DFT results

Compound & Symmetry & Theory & Remark & Result \\
\hline
fcc Al(100) on a rhombohedral Ca₂AsI(101̄4) substrate & - & r²SCAN+rVV10 & - & shortest distance across 2.77 Å; interface dipole 1.40 eV \\
D03 Fe₃Si(100) on a fcc Cu(100) substrate & - & r²SCAN+rVV10 & - & work of separation 3.23 J/m²; shortest distance across 2.37 Å; contact potential -0.382 eV \\
chalcopyrite MgGeAs₂(001) with a cubic CaSe(100) overlayer & - & r²SCAN+rVV10 with HSE06 band edges & - & valence offset (film less substrate) -1.15 eV; conduction offset (film less substrate) 0.179 eV \\
tetragonal CuAlS₂(101) on a cubic KBr(110) substrate, lattice match 2 & - & r²SCAN+rVV10 & - & work of separation 0.538 J/m²; shortest distance across 2.42 Å; interface dipole 2.13 eV \\
I4/mmm CaO2(001) on Fm-3m CaS(100) & - & r²SCAN+rVV10 & - & work of separation 0.487 J/m²; shortest distance across 2.48 Å; interface dipole -0.206 eV \\
fcc Ag(110) deposited on orthorhombic SrGd₂O₄(001) & - & r²SCAN+rVV10 with HSE06 band edges & this method failed a lab check: a barrier's change between two metals on one substrate; 4f levels left out & electron barrier 2.18 eV; hole barrier 2.91 eV \\
P42/mnm Ti2N(110) on C2/c SrAl4O7(110), fit 2 & - & r²SCAN+rVV10 & - & shortest distance across 1.92 Å \\
Ir(111) on Bi2O3(−101) (bismite structure) & - & r²SCAN+rVV10 & this method failed a lab check: a work of adhesion's change between two substrates & work of separation 1.15 J/m²; work of adhesion (at most twice the metal's surface energy) 1.15 J/m²; contact angle 127 degrees \\
P63mc MoN(10-10) on Pnma SrZrO3(010) & - & r²SCAN+rVV10 with HSE06 band edges & this method failed a lab check: a barrier's change between two metals on one substrate & electron barrier 1.41 eV; hole barrier 3.89 eV \\
A15 Cr₃Si(110) deposited on orthorhombic Rb₂PtS₂(011) & - & r²SCAN+rVV10 with HSE06 band edges & this method failed a lab check: a barrier's change between two metals on one substrate & electron barrier 0.598 eV; hole barrier 1.81 eV \\
orthorhombic Ir₂Si(100) on a cubic Cu₃NbSe₄(100) substrate & - & r²SCAN+rVV10 & - & shortest distance across 2.29 Å; interface dipole -0.317 eV \\
TiMoP & P-62m & r²SCAN & - & volume 14.3 Å³ per atom \\
B2 Co1 Fe1 & No. 26 & r²SCAN & - & formation energy -0.23 eV per atom \\
cubic SrN₂O₆(111) on a hexagonal SrIn₂P₂(0001) substrate & - & r²SCAN+rVV10 & - & work of separation 0.616 J/m²; shortest distance across 2.33 Å; interface dipole 0.378 eV \\
cubic Ir₃Ge₇(110) on a cubic BeSe(110) substrate & - & r²SCAN+rVV10 & - & shortest distance across 2.38 Å; interface dipole -0.0562 eV \\
cubic Yb(110) deposited on tetragonal HgCdTe₂(100) [zincblende (110)] & - & r²SCAN+rVV10 with HSE06 band edges & this method failed a lab check: a barrier's change between two metals on one substrate & electron barrier -0.547 eV; hole barrier 0.980 eV \\
Fd-3m MgCu2(100) on P21/c NdS2(100) & - & r²SCAN+rVV10 with HSE06 band edges & this method failed a lab check: a barrier's change between two metals on one substrate; 4f levels left out & electron barrier -0.402 eV; hole barrier 1.42 eV \\
Cmcm ScSi(010) on P41212 TeO2(100), fit 2 & - & r²SCAN+rVV10 & - & shortest distance across 1.86 Å; interface dipole -1.10 eV \\
As3 N1 Sn2 Zn2 & No. 5 & r²SCAN & - & density 5.81 g/cm³; energy above competing phases 92 meV/atom; cohesive energy 2.98 eV/atom; states at Fermi level 0.00 per eV per atom \\
hexagonal Zr(0001) on an orthorhombic LaYO₃(100) substrate & - & r²SCAN+rVV10 & this method failed a lab check: work of separation & work of separation 2.00 J/m² \\
tetragonal CuInS₂(101) with an orthorhombic BaZnOS(010) overlayer & - & r²SCAN+rVV10 with HSE06 band edges & - & valence offset (film less substrate) -1.28 eV; conduction offset (film less substrate) 0.905 eV \\
interface between Au and InAs(001) & - & r²SCAN & - & interface energy 0.463 J/m² \\
fcc Al(111) on a trigonal TiTe₂(0001) substrate & - & r²SCAN+rVV10 & - & work of separation 0.602 J/m²; shortest distance across 2.85 Å; contact potential -0.868 eV \\
bcc Cs(110) on a rhombohedral RbSmO₂(0001) substrate & - & r²SCAN+rVV10 & this method failed a lab check: work of separation & work of separation 0.0708 J/m² \\
R3c BiFeO3(11-20) on Fd-3m Ge(110) & - & r²SCAN+rVV10 with HSE06 band edges & - & valence offset (film less substrate) -2.51 eV; conduction offset (film less substrate) 0.201 eV \\
fcc Pt(110) deposited on cubic SrN₂O₆(110), lattice match 2 & - & r²SCAN+rVV10 with HSE06 band edges & this method failed a lab check: a barrier's change between two metals on one substrate & electron barrier 1.66 eV; hole barrier 4.12 eV \\
Sb1 Ti2 Zr1 & No. 63 & r²SCAN & - & magnetic moment 0.00 μB per atom \\
rhombohedral Ga₂O₃(0001) with a cubic GaSb(111)A overlayer & - & r²SCAN+rVV10 with HSE06 band edges & - & valence offset (film less substrate) 4.21 eV; conduction offset (film less substrate) 0.188 eV \\
fcc Cu(110) on an orthorhombic AlGaN₂(100) [wurtzite (11-20)] substrate, lattice match 3 & - & r²SCAN+rVV10 & - & shortest distance across 1.98 Å; interface dipole -0.132 eV \\
P-4m2 InGaSb2(001) [zincblende (100)] on R-3m Ca2AsI(10-14) & - & r²SCAN+rVV10 with HSE06 band edges & - & valence offset (film less substrate) 1.29 eV; conduction offset (film less substrate) -0.698 eV \\
cubic ScAl₃(110) on an orthorhombic NaAlF₄(010) substrate & - & r²SCAN+rVV10 & this method failed a lab check: work of separation & work of separation 0.405 J/m² \\
Cu electrode on a-HfSiO₄ & - & r²SCAN & a learned potential made the glass & work function of the parted electrode 4.28 eV; unrelaxed work of separation 0.787 J/m² \\